compound & symmetry & case & measured & method & remark & result \\
\hline
Sn5S2Se2Te & R3m, no. 160 & ε_biax = -0.8% in the (10-10) plane & - & GW (G0W0@r²SCAN) & doubtful: the cells may differ in a second way, such as a distortion that only some of them made, so their differences needn't come from the stated change & calculated direct gap Eg,dir 0.216 eV \\
C4H7I2NTe2 & Cc, no. 9 & - & - & DFT (LDA) & - & calculated direct gap Eg,dir 1.776 eV \\
C4H20B4Cl2N2O6 & P-1, no. 2 & at p = 3 GPa & - & MS1 & - & calculated direct gap Eg,dir 4.339 eV \\
ordered Ga0.2Al0.8N & I4/m, no. 87 & ε_[100] = -3%, uniaxial & - & DD-r²SCANH & - & calculated direct gap Eg,dir 6.085 eV \\
AgGaS2 & R-3m & +2.25% shear strain between [11-20] and [1-100] & unstrained AgGaS2 (chalcopyrite, I-42d): band gap 2.73 eV (300 K) & HISS & - & calculated direct gap Eg,dir 2.766 eV; hole effective mass (harmonic mean over directions) 0.545 m_0 \\
Bi2Ge2O7 & Fd-3m, no. 227 & ε_[001] = -1.2%, uniaxial & - & DD-r²SCANH & - & calculated direct gap Eg,dir 4.845 eV \\
Sb4S3Se2Te & P3m1, no. 156 & ε_[1-100] = +1.5%, uniaxial & - & GW (G0W0@HSE06) & - & calculated direct gap Eg,dir 0.811 eV \\
Kr (krypton) & P6_3/mmc, no. 194 & - & Kr (solid, Fm-3m): band gap 11.7 eV & HSE06+D3 & - & calculated direct gap Eg,dir 8.647 eV; total energy with respect to the face-centered cubic phase -0.06 meV/atom \\